First-principles data

Mn5ZnGa2 (space group I4/mmm)
functional: r2SCAN+SOC
total magnetic moment per atom: 1.9 μB per atom

Sc3ZnN2 (space group P63/mmc), Cd_Zn center, 1 out of 8
functional: r2SCAN+SOC
average DOS within approximately ±0.4 eV of the Fermi level: 0.462 states/eV per atom

GaAl4PAs4 (space group Cm)
functional: DFT (LDA)
remark: doubtful
CBM effective mass: 0.33 m_e

MnIr2Al4, (0001) film, about 13 Å thick (on the ordered crystal's own axes)
functional: PBEsol+DMFT
largest paramagnetic-state d-shell local moment at long times: 3.078 μB
largest instantaneous d-shell magnetic moment: 3.303 μB